With LDA, we obtain for CuCo$_2$CrO$_4$ (space group C2/m) (+0.5% (001) biaxial strain) an electronic density of states near the Fermi level (within about 0.2 eV) of 0.292 states/eV per atom, a spin polarization ratio near the Fermi energy of 6.87 % and a highest spin magnetic moment among all atomic sites of 3.392 μB.